Computed values

According to r2SCAN with HSE06 band edges, interstitial Mo in zinc-blende AsGa in F-43m (remark: a lower state may be missing; spin-orbit coupling matters here, and is left out; less sure for a partly filled d or f shell) has a trap level Et − Ev (2+/+) of 0.33 eV, a trap depth Ec − Et (2+/+) of 1.03 eV, a trap level Et − Ev (+/0) of 0.76 eV and a trap depth Ec − Et (+/0) of 0.59 eV. At the HSE06 hybrid DFT level, interstitial Ag in α-quartz O2Si in P3221 (remark: a lower state may be missing; less sure for a partly filled d or f shell; the host's gap may be too narrow; this method missed its lab check) shows a trap level Et − Ev (+/-) of 6.07 eV and a trap depth Ec − Et (+/-) of 1.75 eV. At the DD-RSH-CAM level, I on Ge's site in diamond-cubic Ge in Fd-3m (remark: an unsure finite-size correction; spin-orbit coupling matters here, and is left out; this method missed its lab check) shows a trap level Et − Ev (+/0) of 0.50 eV and a trap depth Ec − Et (+/0) of 0.22 eV. At the G0W0 from r2SCAN + r2SCAN relaxation energies level, a Be-on-Si substitution in β-CSi (remark: not converged with the cell's size; not checked against measurements) shows a trap level Et − Ev (-/2-) of 1.33 eV. In the lab, CSi (phase not stated) shows a defect level above the valence band of 0.42 eV (for Be, Hall mobility, acceptor, one of two levels of double acceptor, simplified analysis, Hall measurements). According to HSE06 hybrid DFT, interstitial H next to interstitial H in monoclinic HfO2 in P21/c (net spin 1 μB at charge -1 and 0 μB at charge -2, in a metastable form at charge -1) (remark: one charge is never the lowest (negative U); it has rearranged away from the named sites; the pair isn't bound at some charges) has a trap level Et − Ev (-/2-) of 2.80 eV and a trap depth Ec − Et (-/2-) of 2.92 eV. According to DD-RSH-CAM, a Ru-on-Y substitution in bixbyite O3Y2 (lattice site of multiplicity 8 and Wyckoff letter a, bonded to 6 O, bond lengths averaging 2.28 Å) (remark: less sure for a partly filled d or f shell; a charge may not be stable; an unsure finite-size correction; the carriers may be the host's own; the host's gap may be too wide) has a trap level Et − Ev (4-/5-) of 7.04 eV and a trap depth Ec − Et (4-/5-) of 0.04 eV. According to r2SCAN meta-GGA, Ge on Zr's site next to a vacancy of O in monoclinic ZrO2 in P21/c (in its lowest form at each charge) (remark: not checked against measurements) has a trap level Et − Ev (0/-) of 3.35 eV, a pressure coefficient of the (0/-1) transition level relative to the valence band maximum of 12 meV/GPa and a pressure coefficient of EC − ε(0/-1) of -11 meV/GPa. At the G0W0 from r2SCAN + r2SCAN relaxation energies level, interstitial As in CN4Si2 in Aea2 (remark: a lower state may be missing; an unsure finite-size correction; the host's gap may be too narrow; not converged with the cell's size; not checked against measurements) shows a trap level Et − Ev (3+/2+) of 1.25 eV and a trap level Et − Ev (2+/+) of 1.64 eV.